First-principles data

| formula | space group | system | theory | DOS within ~0.4 eV of E$_{F}$ [states/eV per atom] | spin polarization near the Fermi level [%] | maximum atom-resolved spin moment [Bohr magnetons] | average of the two in-plane principal stresses (tension taken as positive) [GPa] |
|---|---|---|---|---|---|---|---|
| V3CrO8 | C2/m | +3% biaxial strain in the (100) plane, other dimensions held | GGA-PBE | 0.483 | 90.63 | 2.605 | 13.19 |